Computed values

* monoclinic HfO2 in P21/c, interstitial H next to interstitial N, net spin 0 μB at charge +2 and 1 μB at charge +1, in a metastable form at charge +2: DD-r²SCAN (remark: one charge is never the lowest (negative U)) (2+/+) CTL above the VBM 2.19 eV, (2+/+) CTL below the CBM 4.39 eV
* dehydrated amorphous SiO2 with strained, exposed Si sites and 1.4 free OH/nm², O atom (bonded to C and Si, and to Si of the surface; O-C 1.43 Å, O-Si 1.85 Å, O-surface Si 1.87 Å) of intact adsorbed Si(nPr)(OMe)3, coverage 0.69 per nm²: PBEsol ΔSCF on r²SCAN+rVV10 geometries (remark: not checked against measurements; one small patch, and a learned potential made the glass; the surface is metastable, as it has a lower form) core-level O 1s binding-energy shift (relative to O bonded to C and Si in gaseous Si(nPr)(OMe)3) 1.20 eV
* gas-phase reaction Cu(hfac)(vtms) + H2 → CuH(vtms) + Hhfac, hfac: hexafluoroacetylacetonato, vtms: vinyltrimethylsilane: ωB97M-V absolute wavenumber of the transition state's imaginary normal mode 570 cm^-1, rTS(H-H, breaking) 1.161 Å, breaking Cu-O bond length in the transition state 3.001 Å, forming O-H bond length in the transition state 1.125 Å, forming Cu-H bond length in the transition state 1.577 Å
* Na2HgPb in Cmcm, r2SCAN structure, axes c < b < a: r²SCAN+SOC ballistic conductance per unit area across the (111) plane 0.0932 ×10¹⁵ S/m²
* polar orthorhombic (Pca21) HfO2 with Zr on 25% of the cation sites, with the dopants filling adjacent cation planes in turn, normal to the polar phase's c axis, stress-free, Hf24Zr8O64 cell, uniform polarization reversal through the tetragonal structure: LDA (remark: the same calculation in r2SCAN+rVV10 missed its lab check; real films switch at far lower fields) ideal coercive field from the steepest point of the switching energy profile, forward 17.0 MV/cm, intrinsic Ec from the steepest slope of the path (backward) 17.0 MV/cm
* substitutional F at the O site in a-InGaZnO with In:Ga:Zn = 3:2:1, at an O site originally bonded to Ga at 1.98 Å, Ga at 2.11 Å, In at 2.12 Å, In at 2.19 Å, Fermi level at the conduction band minimum, against ½F2 and ½O2: HSE06 (relaxed in HSE06) (remark: a learned potential made the glass; not checked against measurements; one site in one model) defect formation energy, q = +1 -0.83 eV
* CH3CHCHCH2/Ru(10-11): optB88-vdW//rev-vdW-DF2 (remark: the same calculation in rev-vdW-DF2 missed its lab check) energy of formation from CH4(g) and H2(g) 1.92 eV
* gaseous ZrCl(OH)3, name: chlorotrihydroxozirconium: CCSD(T)//ωB97X-D3(BJ) (remark: not checked against measurements; the ion is at best metastable; a dipole-bound anion wouldn't show in this basis) adiabatic electron affinity -0.02 eV
* the reaction cyclo[CH(SiCl)CHCHCHCH]* → (Cp)* + SiCl* on Si-terminated hexagonal MoSi2(10-11): optB88-vdW//rev-vdW-DF2 (remark: the same calculation in rev-vdW-DF2 missed its lab check) forward activation barrier from the adsorbed reactant 1.01 eV
* NiAl in Pm-3m, in biaxial tension in (111), equal strains in the plane, free along its normal: RPBE true stress averaged over the two in-plane directions at ε_biax = 0.8% 2.56 GPa, true stress averaged over the two in-plane directions at ε_biax = 2% 6.15 GPa, true stress averaged over the two in-plane directions at ε_biax = 4% 11.3 GPa, true stress averaged over the two in-plane directions at ε_biax = 6% 15.5 GPa, true stress averaged over the two in-plane directions at ε_biax = 8% 18.8 GPa
* W5Si3 in I4/mcm, N substituting for Si in an off-center position, the 8h Si site: PBEsol + defect scattering theory (remark: not checked against measurements; spin-orbit coupling would change it; another form has nearly the same energy) average residual resistivity per at.% over crystal directions, dilute limit 50.4 μΩ cm per at.%
* glassy InGaZnO4, O atom (bonded to 2 In and 2 Ga; 3.41 Å from the defect) at an O vacancy (charge +2; the missing O was bonded to 2 In and 1 Zn; nearest metals Zn at 2.1 Å, In at 2.2 Å, In at 2.4 Å, Ga at 3.1 Å and Ga at 3.4 Å): r2SCAN (remark: such values missed their lab check; a learned potential made the glass; the sign means little, as η is near 1) C_Q(¹⁷O) 2.86 MHz, electric field gradient asymmetry parameter 0.90